According to r²SCAN+SOC, holes in η-Ta$_{2}$N$_{3}$ (remark: The undoped crystal's own electrons and holes change the coefficient by 10 μV/K or more up to 10²¹ per cm³ at 300 K, up to 10²¹ at 600 K and up to 10²¹ at 900 K, and the second set's often at heavier doping and lower temperature too. Those values hang on the overlap, and on giving electrons and holes the same relaxation time. r2SCAN can close a real gap. HSE06 gives these bands no gap) has a S at carrier concentration 1e+18 cm⁻³ and T = 300 K of 5 μV K⁻¹, a S at carrier concentration 1e+19 cm⁻³ and T = 300 K of 5 μV K⁻¹, a S at carrier concentration 1e+20 cm⁻³ and T = 300 K of 5 μV K⁻¹ and a S at carrier concentration 1e+21 cm⁻³ and T = 300 K of 4 μV K⁻¹.
At the r²SCAN+SOC level, holes in BaSi(AsO4)2 (C2/m) shows a S at carrier concentration 1e+18 cm⁻³ and T = 300 K of 705 μV K⁻¹, a S at carrier concentration 1e+19 cm⁻³ and T = 300 K of 506 μV K⁻¹, a S at carrier concentration 1e+20 cm⁻³ and T = 300 K of 309 μV K⁻¹ and a S at carrier concentration 1e+21 cm⁻³ and T = 300 K of 121 μV K⁻¹.